Calculations on Zn2Ga2O5 (Cmcm) with r²SCAN yield a total magnetic moment per atom of 0.00 μB per atom.
Calculations on CoTeS (Pca21) with r²SCAN yield a total magnetic moment per atom of 0.33 μB per atom.
Calculations on Ca2CuGa2P3 (P-6m2) with r²SCAN yield a total magnetic moment per atom of 0.00 μB per atom.
Calculations on SrCa2Al6C6 (Pnma) with r²SCAN yield a total magnetic moment per atom of 0.00 μB per atom.
With r²SCAN, we obtain for Zr25Te48 (P2/m) a total magnetic moment per atom of 0.00 μB per atom.
Calculations on Zr12PtC8Bi8 (R-3m) with r²SCAN yield a total magnetic moment per atom of 0.00 μB per atom.
Calculations on Ba3Ir2O9 (R-3c) with r²SCAN yield a total magnetic moment per atom of 0.00 μB per atom.
With r²SCAN+U, we obtain for FeTi16V7O40 (P-1) (remark: the magnetic order is undecided) a total magnetic moment per atom of 0.02 μB per atom.
With r²SCAN, we obtain for Hg2ZnO3 (Cmc21) a total magnetic moment per atom of 0.00 μB per atom.
With r²SCAN+rVV10, we obtain for CuHgBe2GaTe5 (P21) a total magnetic moment per atom of 0.00 μB per atom.
With r²SCAN, we obtain for Ca15RuO16 (Im-3m) a total magnetic moment per atom of 0.00 μB per atom.
With r²SCAN, we obtain for TaMoN2 (P63/mmc) a total magnetic moment per atom of 0.00 μB per atom.
With r²SCAN, we obtain for Zr6CN5 (C2/m) a total magnetic moment per atom of 0.00 μB per atom.
Calculations on ordered Sb2Te1.5Se1.5 (Cm) with r²SCAN+rVV10 yield a total magnetic moment per atom of 0.00 μB per atom.
With r²SCAN+rVV10, we obtain for LaMgBi (P4/nmm) a total magnetic moment per atom of 0.00 μB per atom.
With r²SCAN+rVV10, we obtain for Li3Ir (P-6m2) a total magnetic moment per atom of 0.00 μB per atom.
With r²SCAN+D4, we obtain for Sb4PoTe2 (R-3m) a total magnetic moment per atom of 0.00 μB per atom.
With r²SCAN+rVV10, we obtain for Li4P2Se6 (C2/m) a total magnetic moment per atom of 0.00 μB per atom.
With r²SCAN, we obtain for Ca3ZnC (Pm-3m) a total magnetic moment per atom of 0.28 μB per atom.
With HSEsol, we obtain for CdGa2S4 (C2) a total magnetic moment per atom of 0.00 μB per atom.
With r²SCAN, we obtain for Lu3Sc2Ga3O12 garnet a total magnetic moment per atom of 0.00 μB per atom.
With r²SCAN, we obtain for LiTiTa2N4 (P-3m1) a total magnetic moment per atom of 0.00 μB per atom.
Calculations on Ca3Cu4MgN4 (P-4m2) with r²SCAN yield a total magnetic moment per atom of 0.00 μB per atom.
Calculations on ErCd2 (P6/mmm) with r²SCAN (remark: 4f moments left out) yield a total magnetic moment per atom of 0.00 μB per atom.
Calculations on AgTaO3 (R-3) with r²SCAN yield a total magnetic moment per atom of 0.00 μB per atom.
Calculations on Ti3W3Re3Pd (P4/mmm) with r²SCAN yield a total magnetic moment per atom of 0.00 μB per atom.
Calculations on CsNb3SnSb2 (P-3m1) with r²SCAN+rVV10 yield a total magnetic moment per atom of 0.00 μB per atom.
Calculations on Zn4Be3H4Te5 (C2) with r²SCAN+rVV10 yield a total magnetic moment per atom of 0.00 μB per atom.
With PBEsol, we obtain for La4MgNi (F-43m) a total magnetic moment per atom of 0.00 μB per atom.
Calculations on Al2Nb6O11 (P-3m1) with HSEsol yield a total magnetic moment per atom of 0.00 μB per atom.
Calculations on Ag (Pm-3n) with r²SCAN+rVV10 yield a total magnetic moment per atom of 0.00 μB per atom.
With r²SCAN, we obtain for NaSrGaO3 (Cc) a total magnetic moment per atom of 0.00 μB per atom.